First-principles data

* (110)-oriented Ga$_2$CdSiAs$_4$ surface [I$\bar{4}$2m, tetragonal], against: TiO2: r²SCAN+rVV10 depth of the valence band maximum below the vacuum level in semilocal DFT 5.20 eV, electron affinity (semilocal DFT) 4.34 eV
* ScNbCoAl3 [P63mc], (11-22) surface: r2SCAN E$_{surf}$ 1.88 J m-2
* TcAl$_6$CdAg$_8$F$_{32}$ [P$\bar{1}$, triclinic]: HSE06 calculated bandgap 3.06 eV
* Y$_2$TeSe [R$\bar{3}$m, rhombohedral]: r²SCAN+rVV10 ΔE$_f$ -1.81 eV atom⁻¹
* Ca2Ru2Al2B [I4/mmm], (001) surface: PBEsol work function Φ 2.83 eV
* TaNb2Au2C2 [R-3m]: r2SCAN shear elastic modulus 89 GPa, tensile modulus 234 GPa
* VO$_2$F·H$_2$O [Pc, monoclinic]: r²SCAN+rVV10 calculated bandgap 2.47 eV
* Mg2Sn5Te8 [P-3m1], (10-10) surface: PBEsol E$_{surf}$ 0.24 J m-2
* Ba3AlO3NHF [Pnma]: r²SCAN+rVV10 net magnetic moment μ 0.00 μB/atom
* (111)-oriented AlPt$_6$Ni surface [Fm$\bar{3}$m, cubic]: r2SCAN (remark: on the Pt3Al side of (111), with the saddle 0.07 eV below the gas) r2SCAN activation energy for H$_2$O dissociation from the gas phase 0.00 eV
* Au2HfAl [Fm-3m], (211) surface: r2SCAN E$_{surf}$ 1.34 J m-2
* (10$\bar{1}$4)-oriented HfYN$_2$ surface [R$\bar{3}$m, rhombohedral]: r2SCAN work function Φ 1.60 eV
* RaBiO$_5$B [P$\bar{6}$2c, hexagonal]: r2SCAN ΔE$_f$ -2.02 eV atom⁻¹
* Ca3Mg2As3 [P63/mcm], (0001) surface: r²SCAN+rVV10 work function Φ 2.77 eV
* AlMnAu$_2$ [Fm$\bar{3}$m, cubic]: r2SCAN net magnetic moment μ 1.03 μB/atom; vs lab value: saturation moment per atom = 1.05 μB (L2_1)
* Ba4Al6O13 [I-43m]: HSE06 calculated direct gap E$_g$^dir 4.64 eV, density 3.79 g/cc, formation energy with respect to competing phases 14 meV/atom